DFT results

compound	space group	functional	remark	highest Γ-point phonon frequency [1/cm]
SnNiAu2	No. 123	MACE-MPA-0 (machine-learned potential)	without LO-TO splitting	140